{"formula": "Hf4Os5Al", "sg": "P4/mmm", "xc": "DFT (r2SCAN)", "spin polarisation of the current, negative for the minority spin [%]": 0.00, "lowest plasma frequency of any direction [eV]": 3.19, "highest plasma frequency of any direction [eV]": 4.75, "resistivity times mean free path [10⁻¹⁶ Ω m²]": 22.8, "resistivity times mean free path, along the best axis [10⁻¹⁶ Ω m²]": 19.3, "resistivity times mean free path, along the worst axis [10⁻¹⁶ Ω m²]": 35.6}
{"formula": "Cu2BaO4", "sg": "#65", "xc": "r²SCAN+U", "formation energy [eV/atom]": -1.43}
{"formula": "ordered Ga0.875Al0.125Sb", "sg": "#216", "xc": "DFT (r2SCAN)", "density [g/cm³]": 5.34, "energy above competing phases [meV/atom]": 1, "cohesive energy [eV/atom]": 2.98}
{"formula": "TaSe5", "sg": "#63", "xc": "r²SCAN, for the best-conducting or the mean polarisation", "remark": "above a zero of ε1 at 2.04 eV that is too damped to count", "energy of the lowest plasmon for the best-conducting or the mean polarisation [eV]": 19.94}
{"formula": "AgCuHgSiS4", "sg": "I-4", "case": "wavelength: 850, thickness: 800, diameter: 10, bias: 2.8, gap: HSE06, bands: hse06, shift: -0.42", "xc": "a photodiode's simulation (drift-diffusion from r²SCAN and HSE06, with an input set by hand)", "remark": "with an input set by hand", "photodiode bandwidth [GHz]": 12.32, "quantum efficiency at 850 nm [%]": 95, "bandwidth-efficiency product [GHz]": 11.73, "saturation current density [A/cm²]": 3936.7}
{"formula": "B-Ta2O5", "xc": "DFT (r2SCAN)", "bulk modulus [GPa]": 139}
{"formula": "Al4PtLa", "sg": "#51", "xc": "DFT (r2SCAN)", "formation energy [eV/atom]": -0.70}
{"formula": "ZnTeO4", "sg": "P2/c", "xc": "r²SCAN's bands fitted to HSE06's (with spin-orbit coupling)", "band gap of the bands used, in HSE06 with spin-orbit coupling [eV]": 2.72}